GGA-PBEsol predicts that a freestanding sheet of gallium selenide (GaSe) (with -1% equibiaxial strain applied in the sheet plane) has an electron affinity of 3.53 eV.
PW91 gives the (100) surface of TiTaSi2 [Immm] (7.1 Å film) a work function of 4.07 eV.
GGA-PBE gives the (11-20) surface of ZrTiN2 [R-3m] (9.4 Å film) (remark: doubtful) a density of states within about 0.2 eV of the Fermi level of 0.369 states/eV per atom.
GGA-PBEsol gives the (110) surface of CsCl-type CsBr [Pm-3m] (15.0 Å film) an electron affinity of 1.25 eV.
GGA-PBEsol gives the (010) surface of BiSeI [Pnma] (8.4 Å film) (remark: doubtful: it includes the strain energy of another functional's geometry) a surface energy of 0.32 J/m².
LDA predicts that the TaW₃Si₈ (010) surface [Cmmm, no. 65] (3.9 Å thick) (remark: doubtful: it includes the strain energy of another functional's geometry) has a surface energy of 2.74 J/m².
PBE+D3(BJ) gives Cl substituting for S in Hf2SSe2Te [P3m1] (11.1% Cl) (remark: doubtful) a density of states within about 0.4 eV of the Fermi level of 0.220 states/eV per atom.
GGA-PBE predicts that a neutral Ag vacancy defect (Vac_Ag) (site 2 of 3) in Ag₅CuSn₂ [Pmm2, no. 25] (supercell of 32 atoms) has a density of states within about 0.4 eV of the Fermi level of 0.296 states/eV per atom.
GGA-PBEsol gives the (010) surface of TcO2 [P21/c] (7.1 Å film) a work function of 5.67 eV.
LAK gives In₂SbBi [P4mm, no. 99] a density of states within about 0.4 eV of the Fermi level of 0.258 states/eV per atom.
PW91 gives a freestanding sheet of chromium(III) chloride (CrCl₃) a largest spin moment on one atom of 3.006 μB.
PBE+D3(BJ) gives WMoS3Se [Pm] a calculated band gap of 0.76 eV.
GGA-PBEsol predicts that a neutral O vacancy (next to 1 Mg and 2 Mo) in Mg2Mo3O8 [P63mc] (26-atom cell) has a mean outward shift of the defect site's first shell of neighbours of 0.154 Å and a largest shift of a host atom of 0.261 Å.
GGA-PBE predicts that the (010) surface of Fe3Co2Ni [Cmmm] (17.5 Å film) has a surface energy of 2.32 J/m².
r²SCAN gives a neutral O interstitial defect (Oᵢ) in InGa₄AlN₆ [Cm, no. 8] (supercell of 36 atoms) a calculated widest gap near the Fermi level of 1.724 eV and a calculated gap between filled and empty levels of 1.724 eV.
r²SCAN predicts that a neutral Mg vacancy defect (Vac_Mg) in calcite-type magnesium carbonate (supercell of 40 atoms) has a net spin moment of the cell of 2 μB and a largest spin moment on one atom of 0.158 μB.
r²SCAN predicts that CaIrO3-type sodium magnesium fluoride has a hole mass (harmonic mean over directions) of 2.233 m_e.
r²SCAN predicts that Sc₃TaO₇ [C222₁, no. 20] has a formation energy of -3.59 eV per atom.
PET-OMat-S (machine-learned potential) predicts that the HfSnO₄ (010) surface [Cmmm, no. 65] (13.6 Å thick) has a surface energy of 1.10 J/m².
GGA-PBE gives FeB-type TiSi [Pnma] a volume of 14.9 Å³ per atom.
GGA-PBE predicts that the PbCdTe₂ (112̄0) surface [R3̄m, no. 166] (11.2 Å thick) has an ionization potential of 4.61 eV.
rev-vdW-DF2 gives MoTaS₄ [P6̄m2, no. 187] a density of states within about 0.4 eV of the Fermi level of 0.334 states/eV per atom.
GGA-PBE predicts that the TiCu (110) surface [P4/mmm, no. 123] (7.4 Å thick) has a work function of 3.84 eV.
GGA-PBEsol gives the (100) face of nickel monosilicide (NiSi) [Pmmn, no. 59] (5.9 Å thick) a surface energy of 1.80 J/m².
PBE0@PBE gives a neutral Ga vacancy defect (Vac_Ga) (site 1 of 3) in GaAlN₂ [Cm, no. 8] (supercell of 36 atoms) a calculated widest gap near the Fermi level of 2.123 eV, a calculated gap between filled and empty levels of 1.206 eV, a net spin moment of the cell of 3 μB and a largest spin moment on one atom of 0.228 μB.
GGA-PBEsol gives a neutral Ga vacancy defect (Vac_Ga) (site 1 of 6) in Ga₃SbAs₂ [P3m1, no. 156] (supercell of 48 atoms) a mean outward shift of the defect site's first shell of neighbours of -0.219 Å and a largest shift of a host atom of 0.420 Å.
PBE+D3(BJ) predicts that HfZrSn₂S₈ [Pm, no. 6] has a formation energy of -1.09 eV per atom.
GGA-PBEsol gives MgZnTe2 [R3m] a volume of 30.5 Å³ per atom.
LDA predicts that the CoNiSi₄ (112̄0) surface [R3̄m, no. 166] (5.7 Å thick) has a calculated band gap of 0.00 eV.
GGA-PBE predicts that the omega-phase titanium (101̄0) surface (14.5 Å thick) has a density of states within about 0.2 eV of the Fermi level of 1.216 states/eV per atom.
GGA-PBEsol predicts that a freestanding sheet of WReMoS₆ has a calculated band gap of 0.00 eV.
revPBE gives the (110) surface of CaYAsS [P4/mmm] (11.4 Å film) a calculated band gap of 0.34 eV.